Calculated properties

compound, space group, theory, enthalpy of formation [eV atom⁻¹], experimental value
AgTlSe, P-6m2, r2SCAN+rVV10, -0.28, "AgTlSe (phase not stated): formation enthalpy -74.3 kJ/mol, or -0.257 eV/atom (298 K, EMF)"
La3CSb, Cmcm, r2SCAN+rVV10, -0.73, -